Compound & Symmetry & Method & Result \\
\hline
TiIr$_{3}$B$_{4}$ & P6$_{3}$/m & r²SCAN & density 13.21 g/cm³; energy above competing phases 75 meV/atom; cohesive energy 6.85 eV/atom; states at Fermi level 0.41 per eV per atom \\
Ruddlesden-Popper Sr2HfO4 & I4/mmm & r²SCAN & density 6.51 g/cm³; energy above competing phases 25 meV/atom; cohesive energy 6.48 eV/atom \\
UAuBi$_{2}$ & P4/nmm & r²SCAN & density 13.20 g/cm³; energy above competing phases -19 meV/atom; cohesive energy 3.67 eV/atom; states at Fermi level 0.50 per eV per atom \\
Ac$_{3}$Au$_{2}$Si$_{2}$ & Immm & r²SCAN & density 9.52 g/cm³; cohesive energy 4.62 eV/atom; states at Fermi level 0.542 per eV per atom \\